Calculated properties

| formula | symmetry | system | functional | remark | result |
|---|---|---|---|---|---|
| the reaction SiH2I2* → SiH2I* + I* on Si-terminated CoSi2(111) precovered with 3.6 CO per nm² | - | 1.12 nm² cell | harmonic transition-state theory on r2SCAN+rVV10//rev-vdW-DF2 | the same calculation in rev-vdW-DF2 missed its lab check on clean surfaces' barriers; any barrier to entering the layer is left out | base-10 logarithm of the reaction probability per incident gas molecule at 300 °C, if not blocked by the layer -3.6 |
| C on an interstitial site of the Al-terminated θ-CuAl2(001) / N-terminated WC-type TaN(0001) coincidence interface | - | one solute atom per 1.08 nm², matched at 3:15 surface cells, rotated by 15°, TaN strained by 0.1% and -3.7% | PBEsol | the same calculation in r2SCAN missed its lab check; an idealized interface, with no sites tried inside the TaN; the fracture surfaces are metastable; the conductor would break within itself first | ΔW_sep per solute atom (Rice-Wang), solute on the CuAl2 fracture surface, negative for embrittlement -0.55 eV |
| C | Fd-3m | O on C's site, net spin 0 μB at charge +2 and 1 μB at charge +1 | HISS | such values missed their lab check | photon energy of vertical emission on electron capture at charge +2, if radiative 4.23 eV; E_abs for electron photoemission to the conduction band from q = +1 (vertical) 5.98 eV; E_opt (vertical), hole photoionization to the valence band from charge +2 1.79 eV |
| layered hexagonal (held flat) AlN with Hf on 2.08% of the cation sites and C on 2.08% of the anion sites | - | stress-free, one quasi-random Al47HfCN47 cell | r2SCAN+rVV10 | not checked against measurements | a-axis length 3.301 Å; c-axis lattice parameter 4.161 Å |
| amorphous In-Ga-Zn-O (In:Ga:Zn = 1:2:1) | - | O atom (bonded to 2 Ga and 1 Zn; 2.76 Å from the defect) at an O vacancy with one H 2.4 Å away (charge -1; as H on metal; the missing O was bonded to 3 Ga; the metals nearest to the vacant site are Ga at 1.4 Å, Zn at 2.0 Å, Ga at 2.3 Å, Zn at 3.0 Å and Ga at 3.2 Å) | HSE06 on r2SCAN geometries | such values missed their lab check; a learned potential made the glass; metals trap two of the electrons, and in HSE06 such forms are almost never as stable as charge +1 | oxygen-17 quadrupolar coupling C_Q 5.30 MHz |
| CH2CNH on Al-terminated NiAl(100) | - | - | detailed balance with unit sticking on r2SCAN+rVV10//rev-vdW-DF2 | the same calculation in rev-vdW-DF2 missed its lab check on binding energies | desorption rate constant at 200 °C, log10(k/s⁻¹) -19.8; desorption rate constant at 300 °C, log10(k/s⁻¹) -13.1; desorption rate constant at 400 °C, log10(k/s⁻¹) -8.5 |
| polar orthorhombic Hf0.25Zr0.75O2 (space group 29) with cation-site La at 6.25% and compensating O vacancies on 1.56% of the O sublattice | - | stress-free, one quasi-random Zr23Hf7La2O63 cell | r2SCAN | not checked against measurements | average high-frequency dielectric constant ε_∞ 4.91 |
| amorphous indium gallium oxide with an atomic In:Ga ratio of 1:1 | - | O atom (bonded to 4 In; 3.98 Å from the defect) at interstitial H (charge -1; as a hydroxyl; nearest metals Ga at 2.3 Å, Ga at 2.6 Å, In at 2.6 Å, In at 2.9 Å and Ga at 3.1 Å) | LAK on r2SCAN geometries | such values missed their lab check; a learned potential made the glass; metals trap two of the electrons, and in HSE06 such forms are almost never as stable as charge +1; includes a lasting rearrangement of the glass; the sign means little, as η is near 1 | oxygen-17 quadrupolar coupling C_Q -1.45 MHz |
| amorphous In-Ga-Zn oxide (In:Ga:Zn = 3:1:1) | - | In atom (bonded to 4 O; to 5 O without the defect; 2.32 Å from the defect) at an O vacancy (charge 0; the missing O was bonded to 4 In; nearest metals In at 1.8 Å, In at 1.9 Å, In at 2.3 Å, In at 2.8 Å and Zn at 3.8 Å) | LAK on r2SCAN geometries | such values missed their lab check, which had only other elements; a learned potential made the glass; the structure isn't a minimum in HSE06; includes a lasting rearrangement of the glass | nuclear quadrupole interaction constant C_Q(¹¹⁵In) -292 MHz |
| the reaction Ir(CH2CHCHCH2)(Cp)* + O* → Ir(CH2CHCCH2)(Cp)* + OH* on Ir(211) | - | - | harmonic transition-state theory on RPBE//rev-vdW-DF2 | the barrier may be far too high, as the path may not begin at the reactant's lowest pose | common logarithm of the rate constant of the forward reaction in s⁻¹ per site, at 400 °C and unit coverages -0.1 |
| interstitial Rh in amorphous Al2SiO5 | - | charge +3, Fermi level at mid-gap, mean over cells' lowest sites | r2SCAN | not checked against measurements; a learned potential made the glass | solution energy referenced to bulk Rh 6.05 eV; insertion energy relative to an isolated Rh atom 0.64 eV |
| aqueous Al-O scission with HCl as the etching species (Al(OH)2(H2O)-OAl(OH)2(H2O) cluster for Al2O3) | - | 3 further explicit waters, etchant at 1 mol/L, its parts already together, a path on which the metal first binds the new group | ωB97M-V/SMD//B3LYP-D4 | this method missed its lab check; includes the metal's uptake of water; the metal may hold too few waters; forms with a further bridge, which can be much lower, were left out | Gibbs free energy of the first transition state (Al-Cl bond formation and H transfer) relative to the separated reactants at 25 °C -35.5 kJ/mol; Gibbs free energy change from the separated reactants to the bond-intact intermediate bearing a new non-water ligand on the metal center at 25 °C -46.5 kJ/mol; G(product complex) − G(separated reactants) at 25 °C -27.3 kJ/mol |
| Si–C cleavage reaction of SiF3-CH2CH2SiH3 (a cluster modeling SiC or SiCO) with HF in water | - | 3 further explicit waters, etchant at 1 mol/L, associative path | r2SCAN-D4/SMD//B3LYP-D4 | this method missed its lab check; the change with temperature is unreliable | log10 of the Eyring rate constant per bond (s⁻¹) at 80 °C and 1 M etchant -6.2 |
| PZT 50/50 | #160 | point defect Re_Zr | DD-RSH-CAM | spin-orbit coupling matters here, and is left out; less sure for a partly filled d or f shell | (1-/2-) CTL above the VBM 3.80 eV; (1-/2-) CTL below the CBM 0.62 eV |
| the aqueous cleavage of the Ge-Ge bond of Ge(OGeH3)2(GeH3)-GeH3 (a cluster model of germanium under its native oxide) by water | - | 3 further explicit waters, in pure water, associative path | LC-ωPBE-D3(BJ)/SMD//B3LYP-D4 | this method missed its lab check; the change with temperature is unreliable; ωB97M-V's barriers for Ge and SiGe are far above those from measured etch rates | log10 of the per-bond transition state theory rate in s⁻¹ at 80 °C in pure H2O -10.9; log10 of the per-bond transition state theory rate in s⁻¹ at 160 °C in pure H2O -8.3 |
| molybdenum disilicide | #139 | migration of the S interstitial, at the highest saddle for diffusion in three dimensions, S next to 4 Si and 4 Mo | r2SCAN | - | minimum S-Si distance 2.16 Å; minimum S-Mo distance 2.58 Å; S offset from the nearest ideal Si position 1.61 Å; jump length λ of the sulfur atom 1.05 Å |
| monoclinic hafnium oxide | #14 | Nb_Hf–Zr_Hf center, charge -1, spin 1, about C1 symmetry, nucleus: Nb with 7 O at 2.11 to 2.28 Å, part of the defect and with the most spin | DD-PBE0 on HSE06 geometries | transition-metal guests' couplings missed their lab check; the orbital term is left out, and may be large | axial part (A∥ − A_iso)/2 of the niobium-93 hyperfine tensor 26.1 MHz |
| the gas-phase ligand exchange RuHCl3 + BH3 → RuH2Cl2 + BH2Cl | - | - | ωB97X-D3(BJ) | a ground state's spin is unsure | entropy change of the reaction at 298 K and 1 bar 27.4 J/(mol K); ZPE contribution to the enthalpy of reaction 0.3 kJ/mol |
| gaseous GaMe2(CH2Ph) | - | name: (benzyl)dimethylgallium | binary-encounter-Bethe (BEB) theory on G0W0 levels//ωB97X-D3(BJ) | not checked against measurements | electron energy at the peak of the ionisation cross section 72 eV |
| bare Ag(111) substrate | - | ordered monolayer of the amine C8H19N (R-NH2 → RNH2*, R = octyl), 4.63 molecules per nm², 1 per cell | optB88-vdW on rev-vdW-DF2 geometries | not checked against measurements; noisy by about 0.05 eV | work function of the bare surface 4.78 eV |
| amorphous In-Ga oxide (In:Ga = 1:5) | - | O atom (bonded to 1 In and 2 Ga; 2.78 Å from the defect) at an O vacancy (charge 0; the missing O was bonded to 3 Ga; nearest metals Ga at 1.9 Å, Ga at 2.2 Å, Ga at 2.4 Å, Ga at 2.6 Å and Ga at 3.9 Å) | HSE06 on r2SCAN geometries | such values missed their lab check; a learned potential made the glass | oxygen-17 quadrupolar coupling C_Q 4.90 MHz |
| interstitial H near the interface of Al2O3 on cation-terminated In0.5Ga0.5As(001) | - | 0.4 Å into the amorphous Al2O3 from interface 1, the upper cation-terminated (001) face of In0.5Ga0.5As against Al2O3, bonded to 1 O at charge +1, bonded to 1 In at charge -1 | r2SCAN | one site in one model; one charge is only metastable; the H stays a proton, with its electrons on the stack's own atoms; a charge may be bound only by the small cell; the same calculation in HSE06 missed its lab check | E_t − E_v (+1/0), In0.5Ga0.5As 1.15 eV |
| amorphous gallium zinc oxide with an atomic Ga:Zn ratio of 5:1 | - | O atom (neighbours Ga at 1.85 Å (which has 5 O), Ga at 1.90 Å (3 O), Zn at 1.97 Å (5 O); 3.24 Å from the defect) at an O vacancy (charge 0; the missing O was bonded to 3 Ga; nearest metals Ga at 1.5 Å, Ga at 1.7 Å, Ga at 2.9 Å, Ga at 3.0 Å and Zn at 3.5 Å), 1 eV broadening, energy scale calibrated to ZnO's measured peak | r2SCAN with half a core hole | such values missed their lab check; a learned potential made the glass | X-ray absorption onset E_onset at the O K edge (0.25 Mb criterion) 532.26 eV; center of gravity of the O K-edge absorption from 528 to 548 eV 539.22 eV; O K-edge NEXAFS peak position (1st of 3) 534.7 eV; O K-edge XAS peak position (peak 2 of 3) 538.8 eV; oxygen K-edge NEXAFS peak position (3rd peak out of 3) 546.5 eV |
| 4H-SiC(0001) surface with each topmost Si atom terminated by one H | - | band of the antisymmetric C-H stretch of CH3 bonded to N (the highest in wavenumber of 3 such; 3 modes per cell) at the reacting site after the step Si-H* + Hf(NMe2)4 → Si-Hf(NMe2)3* + HNMe2, 1.0 nm² cell | r2SCAN+rVV10 | the product may have lower forms | minimum harmonic wavenumber among the band's modes 3110 cm-1; position of the band's highest-lying mode in the harmonic approximation 3115 cm-1 |